Simulation summary

Q: What does DFT (r2SCAN) give for Hf4SiN2 (Cmcm)?
A: The shear modulus of elasticity is 109 GPa and the Young modulus is 277 GPa.

Q: What does DFT (r2SCAN) give for ordered Mg0.625Hg0.375 (P63/mcm)?
A: The shear modulus of elasticity is 24 GPa and the Young modulus is 61 GPa.

Q: What does r2SCAN+rVV10 give for LiIn3As2Te2 (P-4m2)?
A: The shear modulus of elasticity is 17 GPa and the Young modulus is 46 GPa.

Task: estimate the DFT (r2SCAN) result for Sr19O18(O2)2 (P4/mmm).
Answer: shear modulus of elasticity 49 GPa and Young modulus 125 GPa